Computed values

* AgTaO3 (space group C2/m): mBJ theoretical minimum direct band gap 2.834 eV